Q: What does DD-PBE0 on HSE06 geometries give for the yttrium-vacancy pair (Y(Al)–V(N)) in aluminum nitride (charge -1, spin 1, about Cs symmetry, nucleus: N with 4 Al at 1.87 to 1.94 Å, 3.56 Å from the atom with the most spin, mean of 2 alike) (remark: the ground state is unsure)?
A: The ¹⁴N Fermi contact hyperfine constant is 13.7 MHz, the dipolar hyperfine coupling T of ¹⁴N (A∥ = A_iso + 2T) is 1.28 MHz, the ¹⁴N nuclear quadrupole coupling constant is -0.22 MHz and the Voronoi atomic spin population ρ is 0.064 electrons.